According to DFT-PBEsol, the (100) surface of Cd2SnGeAs4 (space group I-42m) (5.9 Å film) has an ionization energy of 5.12 eV.
At the MGGAC level, the (100) facet of Ba₂MgB₂S₆ (space group C2/m, no. 12) (14.9 Å thin film) shows an ionization energy of 4.71 eV.
At the MS0 level, the (100) surface of PtSnS (space group Pca21) (12.2 Å film) shows an ionization energy of 4.81 eV.
According to DFT (LDA), the (010) facet of Ag₃BrI₂ (space group Imm2, no. 44) (20.2 Å thin film) has an ionization energy of 5.89 eV.
According to DFT-r2SCAN, the (101̄0) facet of IrAlF₆ (space group R3̄, no. 148) (4.3 Å thin film) has an ionization energy of 7.72 eV.
According to DFT-r2SCAN, the (112̄0) facet of Mg₂Cd₂S₃Te (space group P3m1, no. 156) (6.3 Å thin film) has an ionization energy of 5.78 eV.
According to DFT-r2SCAN, the (112̄0) facet of Sc₃HfC₂Sb₂ (space group P3m1, no. 156) (6.7 Å thin film) has an ionization energy of 3.57 eV.
At the r²SCAN+D3(BJ)-ATM level, the (112̄0) facet of Li₂Nb₂Se₃S (space group P3m1, no. 156) (5.2 Å thin film) shows an ionization energy of 4.63 eV.
According to PBEsol+U+SOC, the (001) facet of Ba₂VO₄ (space group I4/mmm, no. 139) (19.9 Å thin film) has an ionization energy of 1.96 eV.
According to DFT (LDA), the (010) surface of RbAgH2Br4 (space group I222) (12.1 Å film) has an ionization energy of 6.08 eV.
According to DFT-HSE06, the (100) facet of Cd₃Zn₂Se₂Te₃ (space group Imm2, no. 44) (8.7 Å thin film) has an ionization energy of 5.75 eV.
According to DFT-PBEsol, the (112̄0) facet of LaPtBi (space group P6₃mc, no. 186) (9.4 Å thin film) has an ionization energy of 3.92 eV.
According to DFT-PBEsol, the (110) facet of ordered HgSe₀.₅Te₀.₅ (space group Pmn2₁, no. 31) (4.0 Å thin film) has an ionization energy of 5.42 eV.
At the r²SCAN+D4 level, the (101̄0) facet of MgCd₃Zn₂S₆ (space group P31m, no. 157) (12.0 Å thin film) shows an ionization energy of 6.43 eV.
At the DFT-PBEsol level, the (110) facet of ZnBr₂ (space group I4̄2d, no. 122) (8.2 Å thin film) shows an ionization energy of 7.07 eV.
At the SCAN level, the (101) surface of rutile SnO2 (space group P42/mnm) (10.7 Å film) shows an ionization energy of 7.50 eV. As measured, SnO2 (P42/mnm) has an ionisation energy of 8.6 eV.
According to DFT-r2SCAN, the (112̄0) facet of CaZnGe (space group P6₃/mmc, no. 194) (8.5 Å thin film) has an ionization energy of 3.67 eV.
At the DFT-r2SCAN level, the (110) facet of Ra₂CaWO₆ (space group Fm3̄m, no. 225) (6.0 Å thin film) shows an ionization energy of 5.08 eV.
According to rVV10, a freestanding sheet of YFBr₂ (space group Immm, no. 71) (3-layer slab) has an ionization energy of 7.44 eV.
At the DFT-HSE06 level, the (001) facet of BaNCOI (space group Pnma, no. 62) (11.8 Å thin film) shows an ionization energy of 6.42 eV.
According to DFT-r2SCAN, the (100) surface of Cs3VO2S2 (space group Imm2) (16.3 Å film) has an ionization energy of 4.10 eV.
According to r²SCAN+SOC, a freestanding sheet of HfSeHBr (space group R3m, no. 160) (2-layer slab) (remark: doubtful) has an ionization energy of 6.27 eV.
According to DFT-r2SCAN, the (100) surface of CdZnS2 (space group Pmn21) (3.9 Å film) has an ionization energy of 6.44 eV.
According to DFT-HSE06, the (110) surface of Pb2Ti3O8 (space group C2/m) (16.0 Å film) has an ionization energy of 5.99 eV.
According to HISS, a freestanding sheet of GeP (space group R3̄m, no. 166) (3-layer slab) has an ionization energy of 5.58 eV.
According to DFT-HSE06, a sheet of CuSO4 has an ionization energy of 9.05 eV.
At the PBEsol+D3 level, a (110) thin film of Ba₂AuP (thickness t ≈ 8 Å (ordered-cell indices)) shows an ionization energy of 2.95 eV.
At the HISS level, the (100) facet of SrO₂ (space group Immm, no. 71) (14.7 Å thin film) shows an ionization energy of 4.84 eV.
According to mTASK, the (112̄0) facet of ZnAlPS (space group R3m, no. 160) (13.4 Å thin film) has an ionization energy of 6.12 eV.
According to DFT (LDA), a sheet of SiTe (space group Cmc21) (2 layers) has an ionization energy of 4.71 eV.
At the r²SCAN+rVV10 level, a freestanding sheet of InGa₅TeSe₅ (remark: doubtful) shows an ionization energy of 5.87 eV.
At the DFT-HSE06 level, the (010) surface of K2BeO2 (space group P21/c) (5.7 Å film) shows an ionization energy of 3.41 eV.